diamond-cubic germanium, Si_Ge–H_i center, at the measured lattice, charge 0, spin 1/2, about C3v symmetry, nucleus: Si with 1 H at 1.59 Å and 3 Ge at 2.37 to 2.38 Å, part of the defect, 3.32 Å from the atom with the most spin / r²SCAN on HSE06 geometries (remark: this charge is never the stable one; probably depends on the cell's size; the isotropic part lacks core polarization) / Si-29 contact hyperfine constant: -140 MHz / A_dip(²⁹Si) (A∥ = A_iso + 2A_dip): -20.9 MHz
4H-SiC (space group P63mc), C on Si's site next to a vacancy of Si, on the hexagonal site of Si and the quasi-cubic site of Si, net spin 0 μB at charge 0 and 1 μB at charge -1, in a metastable form at charge -1 / HSE06 (remark: the spin is unsure; may be a broken-symmetry spin state; such values missed their lab check) / emission FWHM at 0 K for electron capture in charge state 0: 0.32 eV / emission linewidth at 0 K for hole capture by the -1 charge state: 0.37 eV
diamond (carbon), point defect Zn_C, net spin 1 μB at charge -1 and 0 μB at charge -2 / DD-r²SCAN (remark: such values missed their lab check) / structural relaxation energy of the q = -1 state from the atomic positions of the q = -2 state: 0.16 eV / mean number of phonons emitted (Huang–Rhys factor) on relaxing in charge state -1 from the charge -2 geometry: 2.6 / energy of the effective phonon mode at charge -1, 1D configuration coordinate for the -1/-2 transition: 61 meV / structural relaxation energy of the q = -2 state from the atomic positions of the q = -1 state: 0.16 eV / mean number of phonons emitted (Huang–Rhys factor) on relaxing in charge state -2 from the charge -1 geometry: 2.5 / energy of the effective phonon mode at charge -2, 1D configuration coordinate for the -1/-2 transition: 64 meV
the reactant complex of the gas-phase ligand exchange WH2(O)Cl2 + AlH3 → WH3(O)Cl + AlH2Cl, singlet / ωB97M-V//ωB97X-D3(BJ) (remark: not checked against measurements) / relative enthalpy ΔH at 298 K (isolated reactants taken as zero): -128.2 kJ/mol
bare Si0.5Ge0.5(100), with buckled dimers (p(2×2)), C atom (bonded to 3 H and C) of intact adsorbed EtOH, coverage 0.82 per nm² / r²SCAN ΔSCF on r²SCAN+rVV10 geometries (remark: one random arrangement of the alloy) / C 1s binding energy (referenced to the vacuum level of the adsorbate-free surface, calibrated to one measured line): 290.76 eV
amorphous oxide of In and Zn in the atomic ratio 2:1, O atom (bonded to 2 In and 2 Zn; 2.52 Å from the defect) at interstitial H (charge -1; as H on metal; nearest metals In at 1.8 Å, In at 2.1 Å, In at 2.4 Å, Zn at 3.0 Å and Zn at 3.1 Å) / HSE06 on r²SCAN geometries (remark: such values missed their lab check; a learned potential made the glass; usually not the lowest form at this charge) / oxygen-17 quadrupolar coupling C_Q: 3.80 MHz
gaseous GeMe2(tBu), name: (tert-butyl)dimethylgermanium / G0W0@ωB97X-D3(BJ)//ωB97X-D3(BJ) (remark: not checked against measurements) / E_B of occupied level 13 (numbered from the HOMO, degenerate levels grouped): 16.2 eV / E_B of occupied level 14 (numbered from the HOMO, degenerate levels grouped): 18.3 eV / E_B of occupied level 15 (numbered from the HOMO, degenerate levels grouped): 22.1 eV / E_B of occupied level 16 (numbered from the HOMO, degenerate levels grouped): 22.5 eV / E_B of occupied level 17 (numbered from the HOMO, degenerate levels grouped): 25.2 eV
amorphous Ga-Zn oxide (Ga:Zn = 1:2), O atom (of a hydroxyl; neighbours Ga at 1.97 Å (which has 4 O), Zn at 1.98 Å (4 O); H at 0.979 Å; 0.98 Å from the defect) at interstitial H (charge +1; as a hydroxyl; nearest metals Zn at 2.3 Å, Ga at 2.4 Å, Ga at 2.8 Å, Zn at 3.0 Å and Zn at 3.1 Å), 1 eV broadening, energy scale calibrated to ZnO's measured peak / LAK with a full core hole on r²SCAN geometries (remark: not checked against measurements; a learned potential made the glass; includes a lasting rearrangement of the glass) / σ_peak of the O K-edge absorption (single peak): 1.81 Mb
amorphous InGaZnO_x (In/Ga/Zn molar ratio 2/3/1), Ga atom (bonded to 5 O at 1.87 to 2.11 Å), defect-free, quenched sample 6 / r2SCAN (remark: such values missed their lab check; a learned potential made the glass) / ⁷¹Ga NMR quadrupolar coupling parameter C_Q: -13.8 MHz / asymmetry η_Q of the quadrupole coupling tensor: 0.69
surface reaction HCOOH* → HCOO* + H* on the (211) face of iridium at an initial methylcyclopentadienyl (MeCp) coverage of 1.6 nm⁻², 1.82 nm² cell / optB88-vdW//rev-vdW-DF2 (remark: the same calculation in rev-vdW-DF2 missed its lab check on clean surfaces' barriers; the clean surface's cell may differ in width) / ΔE_a,app (covered − clean), with gas-phase reference states: -0.05 eV
reaction Hf(CpH)Cl* → Hf(CpH)* + Cl* on Hf/N-terminated HfN(100) / harmonic transition-state theory on r²SCAN+rVV10//rev-vdW-DF2 (remark: the same calculation in rev-vdW-DF2 missed its lab check on barriers) / log10 of the forward rate coefficient in s⁻¹ at 200 °C: 2.5 / log10 of the forward rate coefficient in s⁻¹ at 300 °C: 4.3 / log10 of the forward rate coefficient in s⁻¹ at 400 °C: 5.6 / log10(k_rev/s⁻¹) at 300 °C, per site at unit coverages: 8.5
Si3H8* → SiH3SiHSiH3* + H* step on Ni/Si-terminated NiSi(111) carrying 0.6 preadsorbed 1,4-diisopropyl-1,4-diazabutadiene (iPr-dad) ligands per nm², 1.54 nm² cell, iPr-dad: 1,4-diisopropyl-1,4-diazabutadiene / r²SCAN+rVV10//rev-vdW-DF2 (remark: the same calculation in rev-vdW-DF2 missed its lab check on clean surfaces' barriers; getting through the layer probably has a higher barrier; no saddle, as the path falls straight to the products; the top lies below the separated reactants or products) / proposed-path peak energy vs. separately adsorbed products: 1.32 eV / peak energy of the proposed reaction pathway with respect to the gaseous reactant: -0.89 eV
gaseous As(NH2)(OtBu)2, name: aminobis(tert-butoxy)arsine / ωB97M-V//ωB97X-D3(BJ) / energy change of the cation on relaxation from the neutral geometry: -0.61 eV
SiO2 (amorphous, 4.1 surface OH per nm²), surface O atom (bonded to Si, and to Ti of the adsorbate; 0.5 Å below the adsorbate-free surface's top heavy atom; one of 2 alike) beside the adsorbed product of the step O-H* + O-TiI3* → (O)2TiI2* + HI (earlier: TiI4 binds at O-H and loses I as HI), coverage 0.69 per nm² / r²SCAN+rVV10 (remark: one small patch, and a learned potential made the glass; the surface is metastable, as it has a lower form; the product may have lower forms) / bonded O–Si distance: 1.63 angstrom / r(O_surf–Ti_ads): 1.77 angstrom
h-boron nitride (space group P63/mmc), B_N–N_B center, at the measured lattice, charge -1, spin 1/2, about C1 symmetry, nucleus: N with 3 B at 1.43 to 1.47 Å, 2.6 Å from the atom with the most spin / DD-PBE0 on HSE06 geometries (remark: this charge is never the stable one) / isotropic part of the nitrogen-14 hyperfine tensor: -3.87 MHz / ¹⁴N dipolar HFCC A_dip (A∥ = A_iso + 2A_dip): -0.46 MHz / e²Qq/h (¹⁴N): -0.80 MHz / spin-up minus spin-down electron count in the atom's Voronoi cell: 0.000 electrons
InN (11-20) surface, otherwise clean, reaction NH3(g) + H* → NH2* + H2(g) (exchange with a surface group; the molecule's H atom bonds to the surface group's H atom, and the rest of the molecule stays on the surface) at a surface In atom, 1.40 nm² cell / RPBE//r²SCAN+rVV10 (remark: not checked against measurements; a higher saddle may lie on the way; a lower path may exist; the barrier may be largely the molecule's release from another site; the saddle covers only a later part of the step; the saddle covers only part of the step) / E_b,rev referenced to the adsorbed products: 0.05 eV